With vdW-DF3-opt1, we obtain for In2AlGaSe4 (C2) (constrained to the In2AlGaS4 lattice) a calculated bandgap energy of 0.00 eV.

Calculations on SrCaMgP2 (Cmc21) with hybrid DFT (HSE06) yield a calculated bandgap energy of 1.85 eV.

With DFT (PBEsol), we obtain for GeSi2 (Imma) (-3% biaxial strain parallel to (001), zero out-of-plane strain) (remark: doubtful: the gap is so narrow that the bands may be crossed or inverted) a calculated bandgap energy of 0.11 eV.

With MS-PBEl, we obtain for MgSc2Ga (Fm-3m) a calculated bandgap energy of 0.00 eV.

With HISS, we obtain for Hf2SnZrSe8 (P3m1) a calculated bandgap energy of 1.31 eV.

Calculations on BePb2SnTe4 (P2/m) with AM05 yield a calculated bandgap energy of 0.00 eV.

With DD-r2SCANH, we obtain for CuMg2AlS4 (I-42m) a calculated bandgap energy of 4.20 eV.

With DFT (r2SCAN), we obtain for Si6GeC5 (P31m) ([1-100]–[0001] shear strain: +1.5%) a calculated bandgap energy of 1.83 eV.

Calculations on AlBNP (Pmc21) with hybrid DFT (HSE06) yield a calculated bandgap energy of 1.66 eV.

With r2SCAN-L, we obtain for Li2SiSe3 (Imm2) a calculated bandgap energy of 1.14 eV.

With GLLB-SC, we obtain for CdHgZn2Se4 (P-42m) (constrained to the CdHgZn2S4 lattice) a calculated bandgap energy of 1.45 eV.

With r2SCAN+D3(BJ), we obtain for I4BrCl (P1) a calculated bandgap energy of 1.64 eV.

Calculations on Ti2GaO (R3m) with DFT (PBEsol) yield a calculated bandgap energy of 0.00 eV.

Calculations on Mg3Zn2O5 (C2/m) with DD-r2SCANH yield a calculated bandgap energy of 5.93 eV.

Calculations on TiMoSSe3 (P3m1) ((0001) biaxial strain, ε = +0.8%) with vdW-DF-cx yield a calculated bandgap energy of 0.00 eV.

Calculations on 1T-VSe2 (P-3m1) ((0001) biaxial strain, ε = +1.6%) with SCAN yield a calculated bandgap energy of 0.00 eV.

Calculations on CaAl2SiGeO8 (P3) with DSH yield a calculated bandgap energy of 8.65 eV.

With HISS, we obtain for Zn3Te2O (Cmc21) a calculated bandgap energy of 1.90 eV.

Calculations on Cd2Zn3SSe4 (R3m) with hybrid DFT (HSE06) yield a calculated bandgap energy of 1.86 eV.

Calculations on V3ReW2P6 (P-31m) with hybrid DFT (HSE06) yield a calculated bandgap energy of 0.00 eV.

With hybrid DFT (HSE06), we obtain for RbHgBiBr3Cl3 (P1) a calculated bandgap energy of 3.74 eV.

Calculations on CdZnTe2 (P-4m2) with HISS yield a calculated bandgap energy of 2.15 eV.

Calculations on LuAgSn (P63mc) (constrained to the ScAgSn lattice) with HSE12 yield a calculated bandgap energy of 0.00 eV.

Calculations on Ti2TaVC4 (R-3m) with hybrid DFT (HSE06) yield a calculated bandgap energy of 0.00 eV.